DFT results

[TPSS] orthorhombic Cs2Au4AsP (Amm2): ΔH_mix relative to CsAu2P (Cmcm) and CsAu2As (Cmcm) = 3.746 meV per atom